Simulation summary

We ran DFT-HSE06 on hexagonal Hf1 N3 Nb1 Zr1 [P-6m2] and found that its calculated bandgap is 0.00 eV.

We ran DFT-HSE06 on K2CdBr2Cl2 [C2/m] and found that its mean nearest-neighbour (NN) separation for bromine is 2.882 Å and its mean nearest-neighbour (NN) separation for chlorine is 2.539 Å.

We ran DFT-r2SCAN on YCuOS [P4/nmm] and found that its heat of formation is -2.28 eV per atom.

When tetragonal Au1 Pt2 Zn1 [I-4m2] is calculated with MACE-MPA-0 (machine-learned potential), the heat of formation is -0.20 eV per atom.